Computed values

According to DFT (r2SCAN), the (100) Mn₃WB₄ surface in Pm has a specific surface energy of 2.8 J m-2. According to Meep, on r2SCAN, La₅Se₄Br in R-3m has a wire-grid polarizer extinction ratio at 365 nm of 2.2 dB and a WGP transmittance at 365 nm of 70 %. At the r2SCAN+rVV10 level, Nd₃KTe₄ in P6₃/mmc shows a modulus of rigidity of 18 GPa and a Young's modulus of 48 GPa. According to DFT (r2SCAN), the (10-11) Fe₆ZrGe₄ surface in R-3m has a specific surface energy of 1.6 J m-2. According to an index that was given by hand, Co₈Fe in I4/mmm (gap: HSE06) (remark: with an index that was given by hand) has a mask ΔBF between two pitches of 9.7 nm, a thickness giving an optical density (OD) of 3 at a wavelength of 193 nm of 102 nm, a dense-line contrast of the mask of 97.2 %, a thin-film refractive index (n) at λ = 193 nm of 1.21 and a k_film(193 nm) of 1.08. At the DFT (r2SCAN) level, AgNbZr in P4/nmm shows an electrical resistivity of a square nanowire 8 nm wide at 300 K (r2SCAN, with any SOC correction) of 32.9 micro-ohm cm, a τ_Drude (300 K, r2SCAN, SOC-corrected where applicable) of 7.5 fs, a phonon contribution to the resistivity at 77 K from Ziman's formula with the r2SCAN functional and any spin-orbit coupling (SOC) correction of 4.55 micro-ohm cm, a r²SCAN intraband plasma frequency with spin-orbit coupling correction, if any of 4.81 eV, a relative temperature coefficient of the electron-phonon resistivity, d(ln ρ)/dT, at 300 K of 0.358 % per K and a resistivity along the most resistive direction divided by that along the least resistive (r²SCAN, any spin-orbit correction included) of 1.65. At the DFT (r2SCAN) level, the (10-11) surface of La2Mg2Al15 in R-3m shows a specific surface energy of 0.9 J m-2. According to r2SCAN+rVV10, Sc2CoCuSn2 in Pmc21 has a formation energy from the elements of -0.5 eV per atom.